First-principles data

crystal	symmetry	system	method	remark	surface energy [J/m²]
BaLaTe2	R-3m	(11-20) surface, 9.3 Å film	r2SCAN	-	0.65
NbVC(010) surface	C2/m, No. 12	7.5 Å thick	PET-OMAD-S (machine-learned potential)	-	3.11
Zn₂Ga₂Al₃(100) surface	C2/m, No. 12	22.8 Å thick	MACE-MPA-0 (machine-learned potential)	-	0.69
Mo₄Cr₃(100) surface	I4/mmm, No. 139	6.0 Å thick	r2SCAN	-	3.37
CoPd₂(001) surface	I4/mmm, No. 139	16.6 Å thick	r2SCAN+rVV10	doubtful: it includes the strain energy of another functional's geometry	1.79
La2RhAs2	P63/mmc	(11-20) surface, 4.2 Å film	r2SCAN+rVV10	-	1.20
Ti₃Nb₂Al₂(0001) surface	R3̄m, No. 166	6.7 Å thick	PBEsol	-	2.55
calcium peroxide(010) surface	C2/c, No. 15	3.5 Å thick	r2SCAN	-	1.07
In₂PBi(110) surface	I4̄2d, No. 122	4.5 Å thick	PET-OMat-S+D3(BJ) (machine-learned potential)	-	0.47
W₄Pt₅Cu(101) surface	P4/mmm, No. 123	10.8 Å thick	r2SCAN	-	2.65
MgYGe(001) surface	I4/mmm, No. 139	7.6 Å thick	PBEsol	-	0.99
CaPtH₄(110) surface	Immm, No. 71	12.0 Å thick	HISS	doubtful: it includes the strain energy of another functional's geometry	0.33
CdZnS₂(100) surface	P4̄m2, No. 115	17.7 Å thick	PET-OMat-S (machine-learned potential)	-	0.35
Ti3Te	Pm-3m	(111) surface, 14.1 Å film	r2SCAN	-	1.30
ZrHgS₂(112̄0) surface	R3̄m, No. 166	7.2 Å thick	BLYP	doubtful: it includes the strain energy of another functional's geometry	0.43
MoCo₂(101̄0) surface	P6₃/mmc, No. 194	4.0 Å thick	MACE-MPA-0 (machine-learned potential)	-	2.55